Within r²SCAN+rVV10, monoclinic RhPdAuIn₂ (P2/m) is found to have a formation energy per atom of -0.44 eV atom⁻¹.
Within the study of adsorption in HSE06 (starting from r²SCAN+rVV10's structures), the (110) surface of Na2PaBr6 (Pnnm) (slab: large) is found to have a CO adsorption energy (HSE06) of -0.19 eV.
Within DFT-PBEsol, Ti2Fe4AlSiH (Pmmm) is found to have a net magnetic moment μ of 0.00 Bohr magnetons per atom.
tetragonal Ir₆BeZnGa₄(110) (P4mm) was studied in DFT-r2SCAN, where its surface energy γ equals 1.81 J/m2.
Within DFT-r2SCAN, Sr2Cd2P2Se (R-3m) is found to have a bulk elastic modulus of 54 GPa.
Ir12Zn7Al4Si (P-3m1) was studied in DFT-r2SCAN, where its net magnetic moment μ equals 0.00 Bohr magnetons per atom.
Within DFT-r2SCAN, trigonal AgZn₂IrO₄ (P3̄m1) is found to have a V/N of 12.6 Å^3/atom.
orthorhombic NiIrGe₂(001) (Pmn2₁) (no spin) was studied in r²SCAN+rVV10, where its surface energy γ equals 2.02 J/m2.